Simulation summary

When SnSc2GeO7 (space group Cm, no. 8) is calculated with GGA-PBEsol, the elastic Debye temperature is 448.4 K.

We ran GGA-PBEsol on BaMgSe2O6 (space group R-3) and found that its elastic Debye temperature is 321.8 K.

We ran GGA-PBEsol on NaZn2AlSe3S (space group Cm) and found that its elastic Debye temperature is 243.4 K.

We ran GGA-PBEsol on CdPb5S6 (space group C2/m, no. 12) and found that its elastic Debye temperature is 221.3 K.

We ran r²SCAN on HgAu2GeTeSSe2 (space group P1, no. 1) (remark: doubtful: it relaxed to a cell whose proportions differ from the given one's by over 8%) and found that its elastic Debye temperature is 121.7 K.

We ran GGA-PBEsol on WNi3 (space group I4/mmm) and found that its elastic Debye temperature is 436.4 K.

We ran GGA-PBEsol on FeMn2 (space group C2/c, no. 15) and found that its elastic Debye temperature is 670.7 K.

We ran GGA-PBEsol on LiLuSSe (space group R-3m, no. 166) and found that its elastic Debye temperature is 219.2 K.